r2SCAN gives BaPd2Ga intermetallic (Pmmn) a cell length a of 4.367 Å, a lattice constant b of 6.994 Å and a c lattice constant of 6.187 Å.

r2SCAN predicts that tin substituting for germanium in titanium cobalt germanide (Ti4Co7Ge6) (Im-3m) (1 in 12) has a cell length a of 7.632 Å, a mean distance between the dopant and its 5 nearest neighbours of 2.508 Å and a per-atom volume change ΔV/V0 of 1.641 %.

PBEsol predicts that Co5BSi2 (I4/mcm) has an average DOS within approximately ±0.4 eV of the Fermi level of 0.921 states/eV per atom, a spin polarization near the Fermi level of -39.33 % and a largest single-site spin moment (m_max) of 1.108 Bohr magnetons.

r2SCAN predicts that a neutral indium-on-barium antisite in barium gold indium germanide (Ba2AuIn4Ge3) (P-4m2) (30-atom cell) has an average outward displacement of the defect's nearest neighbors of -0.033 Å and a largest host-atom relaxation distance of 0.137 Å.